Within r²SCAN+rVV10, BaZrO3 (perovskite, 8 f.u.) with 1 Mg-for-Zr and 2 Ta-for-Zr substitutions (lowest-energy configuration found, relaxed to zero stress, space group P4/mmm) (remark: not checked against measurements; its symmetry isn't settled) is found to have an O contribution to the valence band maximum of 0.98, a Zr contribution to the conduction band minimum of 0.52, a Ta contribution to the conduction band minimum of 0.39 and an O contribution to the conduction band minimum of 0.06. BaTiO3 (perovskite, 8 f.u.) with 1 Mg-for-Ti and 2 Nb-for-Ti substitutions (lowest-energy arrangement identified, zero stress, space group Cm (No. 8)) was studied in r²SCAN+rVV10 (remark: not checked against measurements), where its O contribution to the valence band maximum equals 0.98, its Ti contribution to the conduction band minimum equals 0.67, its Nb contribution to the conduction band minimum equals 0.22 and its O contribution to the conduction band minimum equals 0.10. rutile TiO2 with 1 S for O in 16 formula units (stress-free, space group Fmm2) was studied in r²SCAN+rVV10 (remark: not checked against measurements; the rutile cell can't hold a distortion that may lower it), where its O contribution to the valence band maximum equals 0.53, its S contribution to the valence band maximum equals 0.28, its Ti contribution to the valence band maximum equals 0.19 and its Ti contribution to the conduction band minimum equals 0.96. rock-salt MgO with 2 Sc for Mg and 1 Mg vacancy in 16 formula units (lowest arrangement found, stress-free, space group Fmm2) was studied in r²SCAN+rVV10 (remark: not checked against measurements), where its O contribution to the valence band maximum equals 0.97, its Sc contribution to the conduction band minimum equals 0.82 and its O contribution to the conduction band minimum equals 0.15.